trigonal Hf2 Se5 Te3 Zr2 (space group P3m1, #156), neutral Hf-on-Zr antisite defect (HfZr) (site 1 of 2), 36-atom cell, from the pure elements | rev-vdW-DF2 | defect formation enthalpy ΔHf 0.2 eV
K3CoN6O12 (space group Fm-3), neutral K vacancy (site 2 of 2), 44-atom cell | DFT-PBEsol | cell spin magnetic moment 1 μB | largest local magnetic moment (spin contribution) 0.031 μB
orthorhombic Cu2 Ge1 S2 Se2 Zn1(010) surface (space group Pmn2_1, #31), 13.2 Å film | WC | electron affinity χ 4.4 eV
CaCuBi intermetallic, film with its surfaces parallel to the (110) planes, about 9 Å thick, with Sr for the outermost Ca | DFT-r2SCAN | electron affinity χ 2.6 eV